Calculated properties

At the DFT (LDA) level, AlCoGe [#129] (+2% biaxial strain in the (110) plane) shows an electronic DOS in a window of about ±0.2 eV centered on the Fermi energy of 0.548 states/eV per atom, a spin polarisation in the vicinity of the Fermi level of 6.52 % and a largest local magnetic moment (spin contribution) of 0.363 μ_B.
According to DFT (r2SCAN), MoPdTa₂ [#225] has an electronic DOS in a window of about ±0.2 eV centered on the Fermi energy of 1.014 states/eV per atom, a mean carrier speed at the Fermi energy of 3.679 10⁵ m/s, an intraband plasma frequency ωp (isotropic average) of 5.705 eV and a (ρλ)_avg over directions of 6.833 10⁻¹⁶ Ω m².
At the DFT (r2SCAN) level, AlHfTi₆ [#187] (+1% biaxial strain in the (0001) plane) shows an electronic DOS in a window of about ±0.2 eV centered on the Fermi energy of 0.825 states/eV per atom, an E_strained − E_unstrained of 2.510 meV atom⁻¹ and a mean biaxial stress (tension positive) of 2.176 GPa.
According to TM, Ag₃BiTe₄ [#12] has an electronic DOS in a window of about ±0.2 eV centered on the Fermi energy of 0.383 states/eV per atom.
At the r²SCAN+SOC level, CoV [#221] shows an electronic DOS in a window of about ±0.2 eV centered on the Fermi energy of 0.509 states/eV per atom, a largest local magnetic moment (spin contribution) of 1.526 μ_B and a max. abs. orbital moment on a single atom of 0.042 μ_B.
According to MS-B86bl, PtTa [#129] has an electronic DOS in a window of about ±0.2 eV centered on the Fermi energy of 0.449 states/eV per atom and a mean carrier speed at the Fermi energy of 5.714 10⁵ m/s.
At the DFT (r2SCAN) level, InGa3PBi3 [Amm2] shows an electronic DOS in a window of about ±0.2 eV centered on the Fermi energy of 0.170 states/eV per atom.
At the HISS level, Cu₈Ru [#139] (at 3 GPa) shows an electronic DOS in a window of about ±0.2 eV centered on the Fermi energy of 0.269 states/eV per atom.